Computed values

With DFT (PBEsol), we obtain for a neutral Na monovacancy (VNa) in NaTi2O4 [Fd-3m, cubic] (28 atoms per supercell) an electronic DOS in a window of about ±0.4 eV centered on the Fermi energy of 0.314 states/eV per atom. With MS-B86bl, we obtain for Fe7Ir [I4/mmm, tetragonal] an electronic DOS in a window of about ±0.4 eV centered on the Fermi energy of 0.770 states/eV per atom, a spin polarization around the Fermi energy of 23.78 % and a largest single-site spin moment (m_max) of 2.554 Bohr magnetons. With r2SCAN meta-GGA, we obtain for La2Ir4CuAs3 [P-4m2, tetragonal] an electronic DOS in a window of about ±0.4 eV centered on the Fermi energy of 0.399 states/eV per atom. Calculations on a Bi atom occupying a Si lattice site (BiSi) (next to 4 Mo, 1 Si and 4 Ti) in Ti2Mo3Si4 [P21/c, monoclinic] (on 1 of 16 sublattice sites) with DFT (PBEsol) yield an electronic DOS in a window of about ±0.4 eV centered on the Fermi energy of 0.727 states/eV per atom. Calculations on an Al atom occupying a Ge lattice site (AlGe) in HfGe [Fm-3m, cubic] (on 1 of 16 sublattice sites) with N12 yield an electronic DOS in a window of about ±0.4 eV centered on the Fermi energy of 0.294 states/eV per atom. Calculations on a neutral Ag monovacancy (VAg) in Ca2AgGa5 [P21/m, monoclinic] (32 atoms per supercell) with r2SCAN meta-GGA yield an electronic DOS in a window of about ±0.4 eV centered on the Fermi energy of 0.306 states/eV per atom. Calculations on LaFeRuGe2 [I-4m2, tetragonal] with HSE06 hybrid DFT yield an electronic DOS in a window of about ±0.4 eV centered on the Fermi energy of 0.394 states/eV per atom. With r2SCAN+D3(BJ), we obtain for a neutral Pt monovacancy (VPt) (next to 6 Te) in PtSeTe [P-3m1, trigonal] (36 atoms per supercell) an electronic DOS in a window of about ±0.4 eV centered on the Fermi energy of 0.382 states/eV per atom. With DFT (PBEsol), we obtain for a neutral Pd monovacancy (VPd) (next to 8 Pd and 4 Ti) in ScTiPd6 [P4/mmm, tetragonal] (32 atoms per supercell) (remark: doubtful) an electronic DOS in a window of about ±0.4 eV centered on the Fermi energy of 0.515 states/eV per atom. With r2SCAN meta-GGA, we obtain for V6Ir3Rh [Amm2, orthorhombic] an electronic DOS in a window of about ±0.4 eV centered on the Fermi energy of 0.913 states/eV per atom and an energy of mixing ΔE_mix (reference states: V3Rh2 and V3Ir2, both in space group I4/mmm) of -3.937 meV/atom. Calculations on Zr2TaGe6 [C222, orthorhombic] with WC yield an electronic DOS in a window of about ±0.4 eV centered on the Fermi energy of 0.337 states/eV per atom. Calculations on AuAg3In8 [Pm-3m] with HSE06 hybrid DFT yield an electronic DOS in a window of about ±0.4 eV centered on the Fermi energy of 0.314 states/eV per atom.